Calculated properties

## LaLuIr4P4 (space group P4mm)
r2SCAN results
formation energy: -1.07 eV per atom

## Mn2SbF7 (space group Cm, monoclinic)
r²SCAN+rVV10 results
formation energy: -2.69 eV per atom

## ordered Na2.5Li0.5Sb (space group P-6m2, hexagonal)
r2SCAN results
net magnetic moment: 0.00 μB per atom

## CaRbCsSi4 (space group P21/m, monoclinic)
r2SCAN results
density: 2.84 g/cm³
energy above competing phases: 28 meV/atom
cohesive energy: 3.41 eV/atom

## Bi3Cd2K3 (space group Cmcm, orthorhombic)
r²SCAN+rVV10 results
formation energy: -0.42 eV per atom

## AlLuLa2O6 (space group C2/m, monoclinic)
HSE06 results
net magnetic moment: 0.00 μB per atom

## Ti3Co5Al3 (space group P3m1)
PBE results
density: 5.98 g/cm³
energy above competing phases: 19 meV/atom
cohesive energy: 5.24 eV/atom

## inverse spinel nickel indium sulfide (space group Imma, orthorhombic)
PBE results
largest atomic moment: 1.14 μB
magnetisation: 0.00 T
lead of parallel spins over the best other order: -99 meV per magnetic atom

## Tc3CrBiSr3O12 (space group R3, rhombohedral)
r²SCAN+U results
largest atomic moment: 2.31 μB
magnetisation: 0.00 T

## NiCs2O2 (space group R-3m, rhombohedral)
r2SCAN results
remark: the magnetic order is undecided
net magnetic moment: 0.40 μB per atom

## CrBaRb2I6 (space group P21, monoclinic)
r²SCAN+rVV10 results
net magnetic moment: 0.00 μB per atom

## TiTa4 (space group I4/m)
r2SCAN results
density: 14.34 g/cm³
cohesive energy: 7.26 eV/atom
states at Fermi level: 1.45 per eV per atom

## manganese tetraboride (space group P21/c, monoclinic), NM calculation
r2SCAN results
shear modulus: 258 GPa
Young's modulus: 594 GPa

## Tl4Nb2S11 (space group C2)
r²SCAN+rVV10 results
formation energy: -0.61 eV per atom

## LiRbS (space group P213, cubic)
HSE06 results
calculated least direct gap: 3.95 eV

## Os3FeNd2B4 (space group C2, monoclinic), NM calculation
PBE results
density: 10.84 g/cm³
states at Fermi level: 0.49 per eV per atom

## PbMnTeO6 (space group P312)
r²SCAN+rVV10 results
net magnetic moment: 0.00 μB per atom

## hexagonal antiperovskite BiBa3N
r²SCAN+rVV10 results
volume: 33.5 Å³ per atom

## V3CsGeSb4 (space group P6/mmm, hexagonal)
r2SCAN results
density: 5.78 g/cm³
energy above competing phases: 29 meV/atom
cohesive energy: 3.53 eV/atom
states at Fermi level: 0.35 per eV per atom

## RbCuMn3S4 (space group Cmme)
r2SCAN results
volume: 24.7 Å³ per atom

## ScCs3Br6 (space group Fm-3m, cubic)
r²SCAN+rVV10 results
net magnetic moment: 0.00 μB per atom

## NiSiS (space group Pca21)
r²SCAN+rVV10 results
formation energy: -0.50 eV per atom

## ZnCuYSi2 (space group I-4m2, tetragonal)
PBE results
volume: 16.5 Å³ per atom

## CrLi4Br6F (space group F-43m, cubic)
r²SCAN+U results
volume: 25.2 Å³ per atom

## LuTi3B4O12 (space group R32, rhombohedral)
r2SCAN results
net magnetic moment: 0.15 μB per atom

## chalcopyrite cadmium silicon arsenide (space group I-42d, tetragonal)
r2SCAN results
formation energy: -0.20 eV per atom
lab value: formation enthalpy -74.5 kJ/mol

## ThCr2Si2-type Co2ScSi2
r2SCAN results
net magnetic moment: 0.00 μB per atom

## Mn7V4O16(OH)3 (space group P63mc)
r²SCAN+U+rVV10 results
formation energy: -2.10 eV per atom

## MgCaF4 (space group C2/c, monoclinic)
r2SCAN results
volume: 12.2 Å³ per atom

## Ga4Hg3Se9 (space group C2, monoclinic)
an optimally tuned hybrid (PBE-based, with a spin-orbit correction) results
calculated excess of the least direct gap over the band gap, by the optimally tuned hybrid: 0.00 eV

## Pt2RhY (space group P4/mmm, tetragonal)
r2SCAN results
density: 14.36 g/cm³
cohesive energy: 6.12 eV/atom
states at Fermi level: 0.94 per eV per atom

## Mn4O5 (space group P21/m, monoclinic)
HSE06 results
band gap by HSE06: 0.19 eV